Simulation summary

We ran HSE06 hybrid DFT on Pd₄NiCuGa₂ (space group P4/mmm, #123) and found that its formation energy is -0.58 eV per atom.

When Ag₃NO₃Se (space group R3c, #161) is calculated with r2SCAN meta-GGA, the hole mass (harmonic mean over directions) is 1.542 m_e.